[DFT-LDA] orthorhombic NiGe in Pnma, (100) surface, 10.6 Å film: surface energy = 2.3 J/m2
[DFT (PBEsol)] MgSiO3 in C2/m, (100) surface, 20.7 Å film: mean distance to the nearest neighbour = 1.776 Å, distance between the film's outermost nuclei = 19.58 Å, shortest distance between two atoms = 1.624 Å
[PET-MAD-S 1.6 (machine-learned potential)] Ga₅PAs₂Sb₂ in Imm2: volume = 25 Å³/atom
[r2SCAN meta-GGA] Pt₃Zn₃Sn₂ in Pmm2, Al atom occupying a Zn lattice site (site 1 of 2), 16.7% Al doping: lattice constant a = 4.749 Å, lattice constant b = 6.177 Å, lattice constant c = 4.585 Å, mean distance from the doped site to its 12 nearest neighbours = 2.896 Å, change in volume per atom = 0.777 %
[DFT (PBEsol)] Cd₃SSeTe in P3m1: lattice constant a = 4.335 Å, lattice constant c = 10.67 Å
[HSE06@PBE] (101̄0) wurtzite aluminum arsenide surface, 3.5 Å slab: electron affinity = 3.0 eV; vs experiment: AlAs (zincblende, F-43m): electron affinity 3.51 eV (298 K)
[rev-vdW-DF2] CoNiBr₄ in C2/m: volume = 23 Å³/atom
[MS2] WRuO4 in Cmmm: energy of formation = -1.5 eV/atom